Calculated properties

| Compound | Symmetry | Case | Method | Remark | Result |
|---|---|---|---|---|---|
| N2 adsorbed on α-cristobalite SiO2(101) with 4.9 F per nm² | - | coverage 0.61 per nm², intact | RPBE-D3//r2SCAN+rVV10 | not checked against measurements | binding energy to the surface (negative if bound) -0.14 eV |
| indium at the coincidence-lattice interface of molybdenum (110) with the oxygen-terminated (0001) face of α-quartz SiO2 | - | one solute atom per 1.19 nm², with SiO2 strained -0.9% and -4.3% to fit a 17:6 surface-cell match at 4.7° rotation | RPBE | not checked against measurements; an idealized interface, with no sites tried inside the SiO2; the partner has distorted | min E_seg vs. substitutional solute in bulk Mo (E_seg < 0: segregation favored) -0.69 eV |
| amorphous ternary oxide containing indium and gallium in a mole ratio of 1 to 5 | - | O atom (of a hydroxyl; neighbours Ga at 1.94 Å (which has 5 O), Ga at 2.02 Å (5 O); H at 0.974 Å; 0.97 Å from the defect) at interstitial H (charge +1; as a hydroxyl; nearest metals Ga at 2.4 Å, Ga at 2.5 Å, Ga at 2.9 Å, In at 3.0 Å and Ga at 3.1 Å), 1 eV line broadening, absolute energy scale set by the measured peak of ZnO | r2SCAN with a full core hole | such values missed their lab check; a learned potential made the glass; includes a lasting rearrangement of the glass | O K-edge XANES onset energy at σ = 0.25 Mb 533.90 eV; spectral centroid Ec of the oxygen K-edge absorption in the range 528 to 548 eV 539.59 eV; X-ray absorption peak energy Ep (O K edge, 1st of 4 peaks) 535.9 eV; energy position of oxygen K-edge XANES peak 2 of 4 538.9 eV; O K-edge absorption peak energy (3rd of 4 peaks) 543.3 eV; energy position of peak 4 of 4 in the O K-edge X-ray absorption near-edge structure 546.9 eV |
| step in which surface-bound Al(N(CH3)2)2 and RuCl2(CO)3 react to leave Al(N(CH3)2)2Cl and RuCl(CO)3 bound to the (110) face of RuAl terminated by aluminum and ruthenium | - | - | RPBE//rev-vdW-DF2 | this method puts whole depositions too far uphill | reaction energy relative to isolated adsorbed species, without coadsorbate interactions -1.06 eV |
| gas-phase dissociation LaCp2(SH)⁻ → LaCp2 + SH⁻ | - | - | ωB97M-V//ωB97X-D3(BJ) | not checked against measurements | D(0 K) 2.39 eV |
| the gas-phase dissociation Ge(NH2)(dmamp)⁺ → Ge(NH2)⁺ + dmamp | - | dmamp: 1-dimethylamino-2-methyl-2-propoxo | ωB97M-V//ωB97X-D3(BJ) | not checked against measurements | D(0 K) 3.79 eV |
| the aqueous cleavage of the Si-Si bond of Si(SiH3)F2-SiH3 (a cluster model of silicon) by F⁻ | - | 2 further explicit waters, etchant at 1 mol/L, associative path | PBE0-D3(BJ)/SMD//B3LYP-D4 | this method missed its lab check | G(product complex) − G(separated reactants) at 25 °C -116.0 kJ mol⁻¹ |
| fivefold site of ScF3(100) | - | reaction Sc(dmae)* + 2 F* → Sc vacancy + ScF2(dmae)(g) (dmae = 2-dimethylaminoethoxide) at a top Sc atom (originally bonded to 5 F), 1.62 nm² supercell | RPBE//r2SCAN+rVV10 | not checked against measurements; includes a rearrangement of the surface; the vacancy's form may be peculiar to r2SCAN+rVV10 | E_des of the etch product 4.06 eV |
| germanium (100) surface in the 2×1 reconstruction with one hydrogen atom at each end of every dimer | - | etch step Br2(g) → Br (held as an anion, near the surface but with no covalent bond to it) + Br (on a further Ge and a further Ge), with the surface's Ge-Ge parted (the first reaction of Br2 near the Ge-Ge back bond of (*Ge)2GeBr2; once the site has reacted with 1 HBr), cell area 1.28 nm² | transition-state theory on RPBE//r2SCAN+rVV10 | r2SCAN+rVV10 missed its lab check on barriers; another bond may react more easily | log base 10 of the number of barrier crossings per second per open site from the gas at 25 °C and 1 Torr -9.1; log base 10 of the number of barrier crossings per second per open site from the gas at 250 °C and 1 Torr -4.4; log base 10 of the number of barrier crossings per second per open site from the gas at 600 °C and 1 Torr -1.8 |
| an O vacancy holding one H in amorphous In-Ga-Sn oxide (In:Ga:Sn = 4:1:1) | - | - | HISS | a learned potential made the glass; not checked against measurements | σ(ΔE) over sites per H for vacancy filling from H2(g), q_empty = 0, q_filled = +1, EF = E_CBM 0.50 eV; σ(ΔE) over sites per H for vacancy filling from H2(g), q_empty = +2, q_filled = +1, EF = E_CBM 0.51 eV |
| the reaction CH3C(CH2)CH3* → CH3C(CH)CH3* + H* on Al-terminated D023-ZrAl3(110) | - | - | optB88-vdW//rev-vdW-DF2 | the same calculation in rev-vdW-DF2 missed its lab check | forward barrier Ea,fwd, referenced to the adsorbed reactant 1.39 eV; ETS − E(gas-phase reactant) 0.43 eV |
| H-saturated Si(100)-2×1 (two H per dimer, one on each Si) | - | reaction Si-H* + TaF5 → Si-TaF4* + HF (ligand exchange on a hydrogen-ended surface), cell area 1.18 nm² | transition-state theory on r2SCAN+rVV10 | not checked against measurements; the products lie above the transition state | decadic logarithm of the rate of passage over the barrier (s⁻¹ per empty site) starting from gas at 1 Torr and 100 °C -13.3; decadic logarithm of the rate of passage over the barrier (s⁻¹ per empty site) starting from gas at 1 Torr and 200 °C -10.2; decadic logarithm of the rate of passage over the barrier (s⁻¹ per empty site) starting from gas at 1 Torr and 300 °C -8.1; decadic logarithm of the rate of passage over the barrier (s⁻¹ per empty site) starting from gas at 1 Torr and 400 °C -6.6; log10 of the first-order rate constant in s⁻¹ for barrier crossing from the adsorbed state at 100 °C -8.9; log10 of the first-order rate constant in s⁻¹ for barrier crossing from the adsorbed state at 200 °C -4.3 |
| amorphous ternary oxide containing gallium and zinc in a mole ratio of 1 to 5 | - | Zn atom (neighbours O at 1.93, 1.96 and 1.98 Å; H at 1.76 Å; nearest metal Ga at 2.97 Å; 1.76 Å from the defect) at an O vacancy holding one H (charge 0; as H on metal; the missing O was bonded to 2 Ga and 1 Zn; nearest metals Ga at 1.8 Å, Ga at 1.8 Å, Zn at 1.9 Å, Zn at 3.3 Å and Zn at 3.4 Å) | DFT (r2SCAN) | not checked against measurements; a learned potential made the glass; it may ionize in a larger cell; the isotropic part lacks core polarization; this form is never the stable one in HSE06 | ⁶⁷Zn isotropic hf coupling -8.3 MHz; smallest-magnitude ⁶⁷Zn A-tensor principal component -5.6 MHz; ⁶⁷Zn HFC tensor principal value of intermediate magnitude -8.5 MHz; ⁶⁷Zn hyperfine coupling Azz (largest-magnitude principal value) -10.8 MHz |
| AlHI2* → AlI2* + H* on Al/Cu-terminated η2-CuAl(001) (axes b < c < a) | - | - | optB88-vdW//rev-vdW-DF2 | the same calculation in rev-vdW-DF2 missed its lab check | forward barrier Ea,fwd, referenced to the adsorbed reactant 0.67 eV; ETS − E(gas-phase reactant) -1.69 eV |
| iridium oxide IrO2 | P4_2/mnm | diffusion of interstitial iodine, along the slowest direction, in the (001) plane | RPBE + harmonic transition-state theory on rescaled r2SCAN geometries and vibrations | not checked against measurements; the small cell strains the interstitial, raising its energy; in at least one functional the barrier is too small to resolve; most of the impurity would be trapped at vacancies, so a measured diffusivity would be lower; reaching this path from the most stable site may cost more | base-10 logarithm of the diffusivity D (m²/s) at 100 °C -27.1; base-10 logarithm of the diffusivity D (m²/s) at 400 °C -17.9; base-10 logarithm of the diffusivity D (m²/s) at 800 °C -13.7; activation energy for diffusion from the Arrhenius slope at 400 °C 1.53 eV; common logarithm of the diffusion frequency factor D₀ in m²/s at 400 °C -6.5 |
| hafnon (HfSiO4) | - | fluorine–yttrium complex (F_{O}–Y_{Hf}), charge +1, spin 1/2, about Cs symmetry, nucleus: O with 1 Si at 1.63 Å and 2 Hf at 2.13 to 2.25 Å, 2.72 Å from the atom with the most spin, mean of 2 alike | hybrid DFT (HSE06) | - | local p-channel spin population (PAW-sphere projection) 0.034 electrons |